Simulation summary

Within r2SCAN+rVV10//rev-vdW-DF2, the reaction Ru(acac)3* + O* → Ru(CH3C(O)CHC(CH2)O)(acac)2* + OH* on Ru(10-15) precovered with 5.9 O per nm² (1.69 nm² cell, acac: acetylacetonate) (remark: the same calculation in rev-vdW-DF2 missed its lab check on clean surfaces' barriers; the layer rearranges into a higher form than its reference, and a lower one may exist; the search may have missed a lower arrangement of the layer; the clean surface's cell may differ in width) is found to have an energy of the transition state less that on the clean surface, both relative to the gas of 3.40 eV.